Relaxed structures from a DFT study of these cases:
- the Al-O pair (Al on Ru's site and interstitial O) in Ru (P63/mmc); 96-site supercell
- Al on Ru's site in Ru (P63/mmc); 96-site supercell
- interstitial O in Ru (P63/mmc); 96-site supercell

They can include metastable forms, forms that only their symmetry keeps from distorting, and reference structures, such as a clean host or a free molecule. Many lattices were held, and may come from another functional. Learned potentials proposed many of the starting structures, and made any amorphous part.

A supercell with Al in place of Ru and interstitial O (1 Al, 1 O and 95 Ru atoms), relaxed in r2SCAN:
97
Lattice="10.8325 0 0 -5.4162 9.3812 0 0 0 12.8055" pbc="T T T"
Ru 2.749 1.566 1.083
Ru 5.416 1.557 1.066
Ru 8.084 1.566 1.083
Ru -1.377 3.943 1.083
Ru 1.377 3.943 1.083
Ru 4.056 3.905 1.069
Ru 6.776 3.905 1.069
Ru 0 6.243 1.069
Ru -2.702 6.257 1.066
Ru 2.702 6.257 1.066
Ru 5.416 6.261 1.069
Ru -4.044 8.563 1.083
Ru -1.364 8.605 1.069
Ru 1.364 8.605 1.069
Ru 4.044 8.563 1.083
Al 0 1.564 1.453
Ru 4.064 0.785 3.211
Ru 6.768 0.785 3.211
Ru 2.706 3.126 3.2
Ru 5.416 3.127 3.202
Ru 8.127 3.126 3.2
Ru -1.358 5.472 3.211
Ru 1.358 5.472 3.211
Ru 4.062 5.472 3.202
Ru 6.77 5.472 3.202
Ru -2.71 7.814 3.211
Ru 0 7.818 3.193
Ru 2.71 7.814 3.211
Ru 5.416 7.82 3.2
Ru 1.399 0.756 3.286
Ru 9.433 0.756 3.286
Ru 0 3.179 3.286
Ru 0 1.564 5.331
Ru 5.416 1.565 5.339
Ru 4.063 3.909 5.332
Ru 6.769 3.909 5.332
Ru -2.71 6.253 5.339
Ru 0 6.255 5.33
Ru 2.71 6.253 5.339
Ru 5.416 6.253 5.332
Ru -1.353 8.599 5.33
Ru 1.353 8.599 5.33
Ru 2.724 1.571 5.359
Ru 8.109 1.571 5.359
Ru -1.369 3.919 5.359
Ru 1.369 3.919 5.359
Ru -4.061 8.582 5.359
Ru 4.061 8.582 5.359
Ru 1.359 0.779 7.471
Ru 4.069 0.779 7.471
Ru 6.763 0.779 7.471
Ru 9.474 0.779 7.471
Ru 0 3.133 7.471
Ru 2.713 3.13 7.457
Ru 5.416 3.129 7.469
Ru 8.119 3.13 7.457
Ru -1.355 5.48 7.471
Ru 1.355 5.48 7.471
Ru 4.064 5.471 7.469
Ru 6.769 5.471 7.469
Ru -2.702 7.813 7.471
Ru 0 7.818 7.465
Ru 2.702 7.813 7.471
Ru 5.416 7.812 7.457
Ru 0 1.564 9.574
Ru 2.727 1.571 9.585
Ru 5.416 1.565 9.598
Ru 8.105 1.571 9.585
Ru -1.37 3.922 9.585
Ru 1.37 3.922 9.585
Ru 4.062 3.909 9.598
Ru 6.77 3.909 9.598
Ru -2.71 6.253 9.598
Ru 0 6.262 9.599
Ru 2.71 6.253 9.598
Ru 5.416 6.254 9.598
Ru -4.059 8.579 9.585
Ru -1.348 8.596 9.599
Ru 1.348 8.596 9.599
Ru 4.059 8.579 9.585
Ru 1.491 0.702 11.65
Ru 9.341 0.702 11.65
Ru 0 3.286 11.65
Ru 4.064 0.785 11.734
Ru 6.768 0.785 11.734
Ru 2.713 3.13 11.74
Ru 5.416 3.127 11.739
Ru 8.119 3.13 11.74
Ru -1.358 5.473 11.734
Ru 1.358 5.473 11.734
Ru 4.062 5.473 11.739
Ru 6.771 5.473 11.739
Ru -2.71 7.814 11.734
Ru 0 7.818 11.741
Ru 2.71 7.814 11.734
Ru 5.416 7.811 11.74
O 0 1.564 12.537

A supercell with Al in place of Ru and interstitial O (1 Al, 1 O and 95 Ru atoms), relaxed in r2SCAN:
97
Lattice="10.8325 0 0 -5.4162 9.3812 0 0 0 12.8055" pbc="T T T"
O 1.148 0.901 0.596
Ru 5.424 1.549 1.065
Ru 8.061 1.566 1.064
Al -0.3 1.737 1.128
Ru 1.386 3.938 1.067
Ru 4.052 3.908 1.073
Ru 6.773 3.907 1.063
Ru -1.387 3.962 1.064
Ru -0.004 6.249 1.067
Ru -2.692 6.254 1.065
Ru 2.706 6.256 1.067
Ru 5.412 6.264 1.073
Ru -1.35 8.597 1.075
Ru 1.357 8.606 1.067
Ru 4.053 8.557 1.067
Ru 2.845 1.652 1.184
Ru -4.071 8.437 1.184
Ru 4.094 0.776 3.23
Ru 6.776 0.783 3.211
Ru 9.471 0.765 3.237
Ru 0.011 3.142 3.237
Ru 2.708 3.15 3.236
Ru 5.426 3.127 3.209
Ru 8.129 3.124 3.2
Ru -1.353 5.467 3.211
Ru 1.357 5.472 3.211
Ru 4.064 5.471 3.21
Ru 6.775 5.463 3.209
Ru -2.687 7.793 3.23
Ru 0.001 7.817 3.21
Ru 2.71 7.816 3.211
Ru 5.397 7.807 3.236
Ru 1.377 0.769 3.266
Ru 0 1.563 5.316
Ru 2.719 1.567 5.346
Ru 5.424 1.566 5.345
Ru 8.116 1.569 5.347
Ru -1.363 3.913 5.347
Ru 1.358 3.917 5.342
Ru 4.067 3.911 5.339
Ru 6.775 3.906 5.339
Ru -2.707 6.247 5.345
Ru 5.417 6.249 5.339
Ru 0.001 6.253 5.336
Ru 2.708 6.254 5.34
Ru -4.059 8.589 5.346
Ru -1.348 8.596 5.343
Ru 1.355 8.599 5.336
Ru 4.057 8.592 5.342
Ru 1.35 0.784 7.46
Ru 4.07 0.78 7.471
Ru 6.766 0.782 7.47
Ru 9.47 0.778 7.464
Ru -0.001 3.136 7.464
Ru 2.706 3.136 7.459
Ru 5.416 3.129 7.478
Ru 8.121 3.129 7.473
Ru -1.356 5.476 7.47
Ru 1.353 5.479 7.47
Ru 4.06 5.474 7.47
Ru 6.769 5.471 7.478
Ru -2.703 7.812 7.471
Ru 0.001 7.817 7.469
Ru 2.702 7.815 7.47
Ru 5.408 7.816 7.459
Ru -0.034 1.583 9.557
Ru 2.743 1.588 9.557
Ru 5.411 1.564 9.602
Ru 8.112 1.57 9.592
Ru -1.365 3.916 9.592
Ru 1.355 3.92 9.593
Ru 4.056 3.913 9.601
Ru 6.77 3.909 9.612
Ru -2.711 6.258 9.602
Ru -0.002 6.258 9.608
Ru 2.705 6.256 9.607
Ru 5.41 6.258 9.601
Ru -4.066 8.557 9.557
Ru -1.353 8.599 9.602
Ru 1.35 8.599 9.608
Ru 4.053 8.593 9.593
Ru 1.34 0.79 11.474
Ru 4.057 0.784 11.725
Ru 6.761 0.786 11.728
Ru 9.459 0.782 11.688
Ru -0.01 3.144 11.688
Ru 2.709 3.133 11.723
Ru 5.41 3.128 11.739
Ru 8.127 3.126 11.739
Ru -1.362 5.478 11.728
Ru 1.35 5.472 11.736
Ru 4.063 5.472 11.739
Ru 6.766 5.478 11.739
Ru -2.713 7.821 11.725
Ru -0.004 7.82 11.741
Ru 2.707 7.821 11.736
Ru 5.412 7.814 11.723

A supercell with Al in place of Ru and interstitial O (1 Al, 1 O and 95 Ru atoms), relaxed in r2SCAN:
97
Lattice="10.8325 0 0 -5.4162 9.3812 0 0 0 12.8055" pbc="T T T"
Al 0 1.564 1.149
Ru 2.759 1.587 1.098
Ru 5.416 1.558 1.072
Ru 8.074 1.587 1.098
Ru -1.4 3.941 1.098
Ru 1.4 3.941 1.098
Ru 4.06 3.908 1.078
Ru 6.772 3.908 1.078
Ru -2.703 6.257 1.072
Ru 0 6.258 1.074
Ru 2.703 6.257 1.072
Ru 5.416 6.256 1.078
Ru -4.057 8.544 1.098
Ru 4.057 8.544 1.098
Ru -1.351 8.598 1.074
Ru 1.351 8.598 1.074
Ru 1.365 0.775 3.234
Ru 4.07 0.778 3.209
Ru 6.763 0.778 3.209
Ru 9.467 0.775 3.234
Ru 0 3.14 3.234
Ru 2.713 3.13 3.209
Ru 5.416 3.127 3.205
Ru 8.119 3.13 3.209
Ru -1.355 5.481 3.209
Ru 1.355 5.481 3.209
Ru 4.062 5.472 3.205
Ru 6.77 5.472 3.205
Ru -2.701 7.813 3.209
Ru 0 7.818 3.211
Ru 2.701 7.813 3.209
Ru 5.416 7.812 3.209
Ru 0 1.564 5.31
Ru 2.73 1.574 5.326
Ru 5.416 1.564 5.341
Ru 8.102 1.574 5.326
Ru -1.375 3.923 5.326
Ru 1.375 3.923 5.326
Ru 4.063 3.91 5.332
Ru 6.769 3.91 5.332
Ru -2.708 6.254 5.341
Ru 0 6.259 5.345
Ru 2.708 6.254 5.341
Ru 5.416 6.253 5.332
Ru -4.061 8.575 5.326
Ru -1.35 8.597 5.345
Ru 1.35 8.597 5.345
Ru 4.061 8.575 5.326
Ru 1.421 0.743 7.378
Ru 9.411 0.743 7.378
Ru 0 3.205 7.378
Ru 4.064 0.784 7.469
Ru 6.768 0.784 7.469
Ru 2.714 3.13 7.46
Ru 5.416 3.129 7.476
Ru 8.119 3.13 7.46
Ru -1.357 5.473 7.469
Ru 1.357 5.473 7.469
Ru 4.064 5.471 7.476
Ru 6.768 5.471 7.476
Ru -2.709 7.815 7.469
Ru 0 7.818 7.484
Ru 2.709 7.815 7.469
Ru 5.416 7.811 7.46
Ru 0 1.564 9.194
Ru 2.716 1.559 9.582
Ru 5.416 1.561 9.605
Ru 8.116 1.559 9.582
Ru -1.354 3.918 9.582
Ru 1.354 3.918 9.582
Ru 4.057 3.906 9.609
Ru 6.776 3.906 9.609
Ru 0 6.247 9.613
Ru -2.706 6.256 9.605
Ru 2.706 6.256 9.605
Ru 5.416 6.261 9.609
Ru -4.054 8.595 9.582
Ru -1.36 8.603 9.613
Ru 1.36 8.603 9.613
Ru 4.054 8.595 9.582
O 0 1.564 11.059
Ru 4.063 0.789 11.739
Ru 6.769 0.789 11.739
Ru 2.72 3.134 11.746
Ru 5.416 3.125 11.736
Ru 8.112 3.134 11.746
Ru -1.361 5.47 11.739
Ru 1.361 5.47 11.739
Ru 4.061 5.473 11.736
Ru 6.772 5.473 11.736
Ru -2.714 7.813 11.739
Ru 0 7.818 11.737
Ru 2.714 7.813 11.739
Ru 5.416 7.804 11.746
Ru 1.489 0.704 11.862
Ru 9.344 0.704 11.862
Ru 0 3.283 11.862

A supercell with Al in place of Ru and interstitial O (1 Al, 1 O and 95 Ru atoms), relaxed in r2SCAN:
97
Lattice="10.8325 0 0 -5.4162 9.3812 0 0 0 12.8055" pbc="T T T"
Al 0.008 1.524 1.082
Ru 2.728 1.574 1.063
Ru 5.42 1.562 1.064
Ru 8.092 1.565 1.086
Ru 1.382 3.916 1.091
Ru 4.063 3.904 1.065
Ru 6.778 3.9 1.091
Ru -2.702 6.266 1.092
Ru -0.002 6.256 1.089
Ru 2.7 6.252 1.064
Ru 5.421 6.259 1.064
Ru -4.054 8.576 1.064
Ru -1.359 8.598 1.064
Ru 1.355 8.604 1.065
Ru 4.059 8.579 1.065
Ru -1.341 3.907 1.438
Ru 1.354 0.786 3.224
Ru 4.062 0.785 3.194
Ru 6.772 0.783 3.208
Ru 9.477 0.774 3.238
Ru 2.711 3.128 3.203
Ru 5.419 3.13 3.202
Ru 1.363 5.477 3.216
Ru 4.063 5.476 3.198
Ru 6.765 5.477 3.211
Ru -2.712 7.818 3.206
Ru 0.002 7.819 3.2
Ru 2.71 7.815 3.199
Ru 5.415 7.819 3.196
Ru 0.065 3.1 3.3
Ru 8.07 3.092 3.275
Ru -1.354 5.541 3.284
Ru 0.002 1.55 5.34
Ru 2.715 1.565 5.337
Ru 5.414 1.563 5.33
Ru 4.061 3.909 5.333
Ru 6.761 3.911 5.344
Ru 0.009 6.263 5.341
Ru 2.712 6.256 5.341
Ru 5.413 6.259 5.334
Ru -4.063 8.595 5.338
Ru -1.355 8.602 5.324
Ru 1.354 8.598 5.332
Ru 4.06 8.589 5.341
Ru 8.115 1.554 5.353
Ru -1.359 3.91 5.352
Ru 1.373 3.918 5.355
Ru -2.72 6.264 5.35
Ru 1.359 0.778 7.465
Ru 4.063 0.781 7.461
Ru 6.759 0.775 7.465
Ru 9.477 0.774 7.463
Ru 0.005 3.123 7.472
Ru 2.715 3.123 7.465
Ru 5.409 3.124 7.463
Ru 8.12 3.121 7.467
Ru -1.356 5.481 7.469
Ru 1.361 5.477 7.463
Ru 4.062 5.474 7.469
Ru 6.762 5.476 7.46
Ru -2.71 7.824 7.464
Ru -0.001 7.824 7.463
Ru 2.705 7.815 7.468
Ru 5.414 7.821 7.466
Ru -0.001 1.536 9.582
Ru 8.112 1.536 9.566
Ru 2.719 1.561 9.591
Ru 5.406 1.559 9.59
Ru -1.361 3.909 9.568
Ru 1.379 3.917 9.577
Ru 4.059 3.907 9.6
Ru 6.743 3.919 9.569
Ru -2.737 6.273 9.565
Ru 0.022 6.272 9.569
Ru 2.708 6.253 9.593
Ru 5.414 6.259 9.596
Ru -4.064 8.594 9.596
Ru -1.356 8.607 9.597
Ru 1.351 8.597 9.6
Ru 4.059 8.59 9.593
Ru 0.165 3.045 11.62
Ru 7.962 3.03 11.612
Ru -1.358 5.667 11.606
Ru 1.356 0.777 11.709
Ru 4.064 0.782 11.737
Ru 6.774 0.777 11.73
Ru 9.47 0.773 11.706
Ru 2.714 3.137 11.739
Ru 5.415 3.133 11.734
Ru 1.359 5.471 11.731
Ru 4.063 5.471 11.737
Ru 6.766 5.475 11.734
Ru -2.721 7.817 11.735
Ru 0.008 7.816 11.735
Ru 2.705 7.817 11.736
Ru 5.419 7.82 11.74
O -1.364 3.921 12.366

A supercell with Al in place of Ru and interstitial O (1 Al, 1 O and 95 Ru atoms), relaxed in r2SCAN:
97
Lattice="10.8325 0 0 -5.4162 9.3812 0 0 0 12.8055" pbc="T T T"
Al -0.289 1.396 0.854
Ru 2.812 1.499 1.049
Ru 1.35 4.031 1.049
Ru 5.414 1.559 1.066
Ru 8.069 1.578 1.07
Ru -1.393 3.938 1.057
Ru 4.08 3.919 1.061
Ru 6.775 3.904 1.068
Ru 0.014 6.247 1.065
Ru -2.695 6.262 1.072
Ru 2.704 6.255 1.066
Ru 5.415 6.26 1.068
Ru 4.047 8.544 1.07
Ru -4.057 8.551 1.057
Ru -1.353 8.614 1.065
Ru 1.361 8.604 1.064
O 0.994 2.137 1.751
Ru 4.094 0.776 3.229
Ru 6.774 0.788 3.21
Ru 9.47 0.777 3.233
Ru 5.423 3.13 3.203
Ru 8.128 3.13 3.205
Ru -1.344 5.464 3.209
Ru 1.364 5.503 3.229
Ru 4.068 5.477 3.203
Ru 6.773 5.474 3.204
Ru -2.711 7.83 3.209
Ru -0.001 7.817 3.2
Ru 2.715 7.818 3.21
Ru 5.421 7.819 3.205
Ru 1.395 0.732 3.259
Ru -0.022 3.188 3.259
Ru 2.763 3.159 3.251
Ru -0.003 1.562 5.346
Ru 5.422 1.566 5.345
Ru 8.121 1.57 5.341
Ru -1.364 3.915 5.342
Ru 4.067 3.912 5.343
Ru 6.773 3.908 5.338
Ru -2.706 6.255 5.336
Ru 0.001 6.26 5.339
Ru 2.713 6.258 5.345
Ru 5.417 6.257 5.338
Ru -4.062 8.588 5.342
Ru -1.349 8.597 5.339
Ru 1.354 8.599 5.329
Ru 4.066 8.593 5.341
Ru 2.721 1.561 5.351
Ru 1.359 3.921 5.351
Ru 1.352 0.779 7.473
Ru 4.064 0.778 7.472
Ru 6.762 0.776 7.467
Ru 9.474 0.779 7.466
Ru -0.003 3.127 7.473
Ru 2.705 3.125 7.473
Ru 5.414 3.13 7.471
Ru 8.12 3.127 7.475
Ru -1.359 5.474 7.467
Ru 1.352 5.476 7.472
Ru 4.063 5.469 7.471
Ru 6.77 5.472 7.469
Ru -2.709 7.813 7.467
Ru -0.002 7.817 7.47
Ru 2.699 7.814 7.467
Ru 5.414 7.814 7.475
Ru -0.003 1.562 9.614
Ru 2.71 1.565 9.596
Ru 5.411 1.561 9.601
Ru 8.098 1.572 9.574
Ru -1.365 3.911 9.597
Ru 1.357 3.91 9.596
Ru 4.055 3.905 9.61
Ru 6.768 3.91 9.606
Ru -2.713 6.251 9.601
Ru -0.004 6.254 9.604
Ru 2.704 6.251 9.601
Ru 5.416 6.252 9.606
Ru -4.066 8.589 9.597
Ru -1.356 8.595 9.604
Ru 1.347 8.596 9.602
Ru 4.056 8.573 9.574
Ru 9.419 0.747 11.63
Ru 1.361 0.765 11.702
Ru 4.061 0.782 11.726
Ru 6.763 0.785 11.727
Ru -0.012 3.142 11.702
Ru 2.696 3.12 11.737
Ru 5.416 3.126 11.734
Ru 8.124 3.125 11.737
Ru -1.357 5.471 11.73
Ru 1.354 5.472 11.726
Ru 4.061 5.473 11.734
Ru 6.769 5.472 11.739
Ru -2.711 7.816 11.73
Ru -0.001 7.817 11.738
Ru 2.708 7.809 11.727
Ru 5.415 7.818 11.737
